Computed values

the orthorhombic perovskite ScCrO₃ (0 0 1) surface (5.0 Å thick layer) was studied in r²SCAN (remark: not the ground state), where its net moment equals 0.6 μB/atom.

Within r²SCAN, Cs₂AuCdO (space group P2₁/m) is found to have a density of states within about 0.2 eV of the Fermi level of 0.181 states/eV per atom.

the Bi₂Te₂Se (1 0 0) surface (space group P2₁/m) (12.3 Å thick layer) was studied in HSE, where its surface energy equals 0.1 J/m2.

Within optPBE-vdW, the Ti₄CuBi₂ (1 0 1) surface (space group I4/mcm) (10.9 Å thick layer) is found to have a work function of 4.0 eV.

Within GGA-PBEsol, a (100)-oriented film of IrPTe (~10 Å thick, indexed on the ordered crystal's axes, outermost Te replaced by Se) is found to have a density of states within about 0.2 eV of the Fermi level of 0.458 states/eV per atom.

the Hf₂Mo₂C₃ (1 1 0) surface (space group C2/m) (9.0 Å thick layer) was studied in HSE, where its theoretical band gap equals 0.0 eV.

The point defect V_Tl× (site 2 of 2) in RbYTl₂Cl₆ (space group R3) (calculated in a cell of 30 atoms) was studied in GGA-PBEsol (remark: doubtful: the moment doesn't fit the electron count, so bands are partly filled on this k-mesh), where its net spin moment of the cell equals 0.552 μB and its largest spin moment on one atom equals 0.104 μB.

Within MACE-MPA-0 (machine-learned potential), TaPt (space group P4/mmm) (remark: without LO-TO splitting) is found to have a top optical phonon of 158 cm-1.